At the r2SCAN+U level, the (0001) Ba2La2NiTe2O12 surface in R-3 (terminated by Ba over 3 O) shows a calculated surface band gap of 3.66 eV.

According to r2SCAN, the (111) surface of Y2Ti2O7 in C2/m (ending in O over O and Y) has a calculated surface band gap of 4.25 eV.

According to r2SCAN, the (10-14) NaNbS2 surface in P6_3/mmc (terminated by S over S and Na2Nb2) has a calculated surface band gap of 0.00 eV.

According to r2SCAN, the (0001) BaCa2MgSi2O8 surface in P-3 (terminated by a half-occupied layer of BaO2 over Si) has a calculated surface band gap of 4.74 eV.

At the r2SCAN level, the (1 0 1) KY(SeO3)2 surface in Pnma (terminated by O over 2 K) shows a calculated surface band gap of 4.21 eV.

According to r2SCAN, the (1 1 0) CdBeO2 surface in I-42d (terminated by O over CdBe) has a calculated surface band gap of 1.83 eV.

At the r2SCAN level, the (1 0 0) Pb2UTeO8 surface in P2_1/c (terminated by a half-occupied layer of Pb over 2 O) shows a calculated surface band gap of 1.89 eV.

At the r2SCAN level, the (11-1) surface of K4Ti3S14 in C2/c (ending in K over S) shows a calculated surface band gap of 1.45 eV.

At the r2SCAN level, the (1 1 0) RuSeS surface in P2_13 (terminated by S over Ru2SeS) shows a calculated surface band gap of 0.16 eV.

At the r2SCAN+rVV10 level, the (2 1 0) rock-salt PbSe surface in Fm-3m (terminated by a half-occupied layer of PbSe over PbSe) shows a calculated surface band gap of 0.57 eV.

At the r2SCAN+U+rVV10 level, the (1 0 0) CsTi2Cl7 surface in P2_1/m (terminated by Cs over Cl) shows a calculated surface band gap of 1.90 eV.

According to r2SCAN, the (0001) surface of LaPdSbO6 in P-31c (ending in half a plane of La over 3 O) has a calculated surface band gap of 1.83 eV.

At the r2SCAN+rVV10 level, the (0 1 0) HgCd2Te3 surface in Cc (terminated by HgCdTe2 over Cd2Te2) shows a calculated surface band gap of 0.61 eV.

According to r2SCAN+U, the (1 1 0) Ba3MnSb2O9 surface in C2/c (terminated by a half-occupied layer of Ba2Mn2 over O) has a calculated surface band gap of 1.62 eV.

At the r2SCAN level, the (10-14) ilmenite-type ZnTiO3 surface (terminated by O over 2 O) shows a calculated surface band gap of 3.34 eV.

At the r2SCAN+rVV10 level, the (1 1 0) Cu(BF4)2 surface in C2/m (terminated by F over F and B) shows a calculated surface band gap of 1.43 eV.